First-principles data

BaGa2Se4 (space group I-4) by r2SCAN+rVV10 → ρ_calc 4.79 g/cc, formation energy ΔE_cp relative to the most competing phases 59 meV per atom, cohesive energy 3.94 eV per atom; vs expt.: BaGa2Se4 (SrAl2Se4 type, Cccm): density 4.78 g/cm³ (directly measured density)
UO2(OH)2 (space group R-3m) by r2SCAN+rVV10 → ρ_calc 6.59 g/cc, cohesive energy 5.47 eV per atom; vs expt.: UO2(OH)2 (β, Pbca): density 5.73 g/cm³
brownmillerite-type Ca2Cr2O5 by r2SCAN+U → ρ_calc 3.98 g/cc
BaAcMnFeO6 (space group F-43m) by r²SCAN → ρ_calc 7.75 g/cc, formation energy ΔE_cp relative to the most competing phases 6 meV per atom, cohesive energy 5.75 eV per atom
Li2PdC2 (space group P-3m1) by r²SCAN → ρ_calc 3.65 g/cc, formation energy ΔE_cp relative to the most competing phases 78 meV per atom, cohesive energy 4.62 eV per atom
BaMnFe3O7 (space group Cc) by r2SCAN+U → ρ_calc 4.90 g/cc, formation energy ΔE_cp relative to the most competing phases 11 meV per atom
AlTaO4 (space group Pbcn) by r²SCAN → ρ_calc 7.52 g/cc, formation energy ΔE_cp relative to the most competing phases -27 meV per atom, cohesive energy 7.03 eV per atom; vs expt.: density 7.47 g/cm³ (alumotantite)
zinc-blende CuCl (space group F-43m) by r2SCAN+rVV10 → ρ_calc 4.36 g/cc, cohesive energy 3.30 eV per atom; vs expt.: density 4139 kg/m³, cohesive energy 3.16 eV per atom (heats of formation)
CoO (space group Pbca) by r2SCAN+U → ρ_calc 4.97 g/cc; vs expt.: CoO (cubic, Fm-3m): density 6.43 g/cm³
Ca2PI (space group R-3m) by r²SCAN → ρ_calc 3.32 g/cc, formation energy ΔE_cp relative to the most competing phases -70 meV per atom, cohesive energy 3.84 eV per atom
HgB2O3F2 (space group C2) by r2SCAN+rVV10 → ρ_calc 6.03 g/cc, formation energy ΔE_cp relative to the most competing phases -37 meV per atom, cohesive energy 5.24 eV per atom
InGeTe (space group R-3m) by r2SCAN+rVV10 → ρ_calc 5.61 g/cc, formation energy ΔE_cp relative to the most competing phases 38 meV per atom, cohesive energy 3.32 eV per atom, density of states at the Fermi level 0.013 per eV per atom
Sr3LaP3 (space group C2) by r²SCAN → ρ_calc 4.19 g/cc, formation energy ΔE_cp relative to the most competing phases 7 meV per atom, cohesive energy 4.22 eV per atom
AgPbSF (space group P4/nmm) by r2SCAN+rVV10 → ρ_calc 8.16 g/cc, formation energy ΔE_cp relative to the most competing phases 3 meV per atom, cohesive energy 3.74 eV per atom
SrFeInO4 (space group R3m) by r2SCAN+U → ρ_calc 5.20 g/cc, formation energy ΔE_cp relative to the most competing phases 149 meV per atom
MnFeCo3 (space group P2/m) by r²SCAN → ρ_calc 8.26 g/cc, cohesive energy 4.60 eV per atom, density of states at the Fermi level 0.31 per eV per atom
TbNbO4 (space group Cmcm) by r²SCAN → ρ_calc 5.33 g/cc, formation energy ΔE_cp relative to the most competing phases 193 meV per atom
MgZnGeSe4 (space group I-4) by r2SCAN+rVV10 → ρ_calc 4.45 g/cc, formation energy ΔE_cp relative to the most competing phases 36 meV per atom, cohesive energy 3.38 eV per atom
trigonal GeSb4Te7 by rev-vdW-DF2 → ρ_calc 6.34 g/cc, formation energy ΔE_cp relative to the most competing phases -7 meV per atom; vs expt.: density 6.503 g/cm³ (trigonal, calculated from lattice parameters)
ScRh2Si2 (space group I4/mmm) by r²SCAN → ρ_calc 6.62 g/cc, cohesive energy 5.94 eV per atom, density of states at the Fermi level 0.41 per eV per atom
Co2F6·3H2O (space group Cm) by r2SCAN+rVV10 → ρ_calc 3.17 g/cc, formation energy ΔE_cp relative to the most competing phases 10 meV per atom, cohesive energy 3.84 eV per atom
WRu4Al3 (space group Im-3m) by r²SCAN → ρ_calc 10.15 g/cc, formation energy ΔE_cp relative to the most competing phases 46 meV per atom, cohesive energy 6.11 eV per atom, density of states at the Fermi level 0.51 per eV per atom
TlLuTe2 (space group P6_3/mmc) by r2SCAN+rVV10 → ρ_calc 7.93 g/cc, formation energy ΔE_cp relative to the most competing phases 5 meV per atom; vs expt.: TlLuTe2 (α-NaFeO2 type, R-3m): density 7.73 g/cm³ (X-ray density)
TaMnSi (space group Pnma) by r²SCAN → ρ_calc 10.53 g/cc, formation energy ΔE_cp relative to the most competing phases -84 meV per atom, cohesive energy 5.87 eV per atom, density of states at the Fermi level 0.25 per eV per atom
Co9P (space group Cmcm) by r²SCAN → ρ_calc 8.65 g/cc, cohesive energy 4.64 eV per atom, density of states at the Fermi level 0.739 per eV per atom
CdZnV2O6 (space group P-1) by r²SCAN → ρ_calc 4.94 g/cc, formation energy ΔE_cp relative to the most competing phases 33 meV per atom, cohesive energy 5.06 eV per atom
HfFeH8 (space group I-4m2) by PBE → ρ_calc 6.31 g/cc, cohesive energy 3.03 eV per atom
ScTiN2 (space group Fd-3m) by r²SCAN → ρ_calc 4.87 g/cc, formation energy ΔE_cp relative to the most competing phases -2 meV per atom, cohesive energy 6.64 eV per atom, density of states at the Fermi level 0.30 per eV per atom
YAsS (space group P2_1/m) by r²SCAN → ρ_calc 5.19 g/cc, cohesive energy 5.11 eV per atom, density of states at the Fermi level 0.01 per eV per atom
RbZn2AlAs3 (space group P4_2/mmc) by r2SCAN+rVV10 → ρ_calc 4.63 g/cc, formation energy ΔE_cp relative to the most competing phases 28 meV per atom, cohesive energy 2.91 eV per atom, density of states at the Fermi level 0.24 per eV per atom
Ta2Ni2Ga (space group P4/mbm) by r²SCAN → ρ_calc 12.76 g/cc, formation energy ΔE_cp relative to the most competing phases 90 meV per atom, cohesive energy 5.88 eV per atom, density of states at the Fermi level 0.47 per eV per atom
BiAsO4 (space group C2/c) by r²SCAN → ρ_calc 8.48 g/cc, formation energy ΔE_cp relative to the most competing phases 143 meV per atom, cohesive energy 4.04 eV per atom; vs expt.: BiAsO4 (monoclinic, P21/c): density 7.14 g/cm³ (298 K)